[scalar-relativistic r2SCAN] an isolated pair of neutral N and Re atoms, lowest electronic state found, classical scattering by the repulsive part of the potential, N striking Re at rest, by laboratory energy (remark: not checked against measurements): nuclear stopping cross section at 108 eV = 36.8 eV Å², nuclear stopping cross section at 323 eV = 69.7 eV Å², nuclear stopping cross section at 1075 eV = 121 eV Å², nuclear stopping cross section at 3226 eV = 173 eV Å²
[HSE06 on r2SCAN geometries] amorphous In-Ga-Zn oxide (In:Ga:Zn = 3:1:2), In atom (bonded to 6 O; to 5 O without the defect; 3.88 Å from the defect) at interstitial H (charge -1; as H on metal; nearest metals In at 1.8 Å, In at 2.0 Å, In at 2.8 Å, In at 3.0 Å and In at 3.4 Å) (remark: such values missed their lab check, which had only other elements; a learned potential made the glass; usually not the lowest form at this charge; includes a lasting rearrangement of the glass): ¹¹⁵In NMR quadrupolar coupling parameter C_Q = 421 MHz
[scalar-relativistic Hartree-Fock] isolated neutral Rh–Te atom pair, lowest electronic state found, classical scattering, repulsive part of the potential, vs. center-of-mass energy (remark: not checked against measurements): transport cross section at 100 eV = 5.43 Å², transport cross section at 300 eV = 3.54 Å², transport cross section at 1000 eV = 1.97 Å², transport cross section at 3000 eV = 1.07 Å²
[r2SCAN+rVV10 with PBEsol's Born charges and ε∞] anatase TiO2 with 2 Y for Ti and 1 W for Ti in 8 formula units, lowest arrangement found, stress-free, space group P1, the ideal anatase cell's axes a ≤ b, single domain at 0 K and fixed strain (remark: this method missed its lab check; the anatase cell is partly reconstructed; functionals disagree over twofold along one direction): Tr(ε_static)/3 = 28.7, static dielectric constant along a = 31.1, static dielectric tensor component ε_bb = 38.3, static ε_r along c = 16.8
[RPBE] OsAl (CsCl type) (1 0 0) APB, Al-rich, displacement vector 1/2[1 -1 1] (remark: not checked against measurements): APB energy, Al-rich limit (μ_Al of elemental Al) = -1.146 J m-2
[r2SCAN+rVV10] Si(nPr)(OMe)3 adsorbed on hydroxylated anatase TiO2(001), with 4.7 terminal OH per nm², coverage 0.78 per nm², intact (remark: the real surface's reconstruction is left out): adsorbate net charge from Bader analysis = 0.24 e, vacuum level shift upon adsorption = -0.82 eV
[transition-state theory on r2SCAN-D4//PBE0-D3(BJ)] gas-phase reaction PEt3 + HF → PEt2F + C2H6 (remark: not checked against measurements; the barrier from the reactants' complex may be much higher): common logarithm of the pseudo-unimolecular rate constant in s⁻¹ at 200 °C with the co-reactant at 100 Pa = -21.5, common logarithm of the pseudo-unimolecular rate constant in s⁻¹ at 300 °C with the co-reactant at 100 Pa = -17.2, common logarithm of the pseudo-unimolecular rate constant in s⁻¹ at 400 °C with the co-reactant at 100 Pa = -14.2
[harmonic transition-state theory on RPBE//rev-vdW-DF2] oxygen-assisted abstraction CH₃OH* + O* → CH₃O* + OH* on Ru(0001) precovered with 11.8 O per nm², A = 1.02 nm²: log10 k_fwd (s⁻¹ per site, unit coverages) at 200 °C = 6.7, log10 k_fwd (s⁻¹ per site, unit coverages) at 300 °C = 7.7, log10 k_fwd (s⁻¹ per site, unit coverages) at 400 °C = 8.4, log10 of the reverse rate constant in s⁻¹ at 300 °C, per site at unit coverages = 8.3
[PBEsol] La,Sc-codoped polar orthorhombic (Pca2_1) HfO₂ with La on 3.12% and Sc on 3.12% of the cation sites and compensating vacancies on 1.56% of the O sites, no applied stress, random alloy modelled by one Hf₃₀LaScO₆₃ SQS, single-domain, axis convention: 1 the longest axis, 3 parallel to P on the fluorite-referenced branch (remark: not checked against measurements): piezoelectric constant e33 = -1.36 C m⁻², piezoelectric constant e31 = -1.44 C m⁻², piezoelectric constant e32 = -1.52 C m⁻², piezoelectric constant e15 = -0.22 C m⁻², piezoelectric constant e24 = 0.60 C m⁻²
[RPBE on r2SCAN+rVV10 geometries] one Nb atom on suspended single-layer 1H-MoS₂ with two adjacent S2 double vacancies, each an empty column (remark: the same calculation in r2SCAN+rVV10 missed its lab check; a lower state that displaces an atom of the sheet isn't counted): binding energy at the global-minimum site with respect to the free atom, positive if bound = 5.71 eV, energy at the most stable site relative to an adatom on the pristine sheet = -3.55 eV
[ωB97M-V//ωB97X-D3(BJ)] Ti(SH)(g) + e⁻ → Ti(g) + SH⁻(g) (remark: not checked against measurements; a ground state's spin is unsure): thermodynamic energy threshold E_thr at 0 K = 0.82 eV
[r2SCAN] S impurity at the coincidence interface of (111)-oriented Cu and (0001)-oriented Ti, 1 solute per 0.66 nm², 4:3 surface unit cell match, twist angle 30°, Ti strain -0.6% and -0.6% (remark: not checked against measurements; an idealized interface, with no sites tried inside the Ti; the conductor would break within itself first): surface segregation energy, substitutional solute in bulk Cu to the Cu fracture surface, negative if bound = -2.19 eV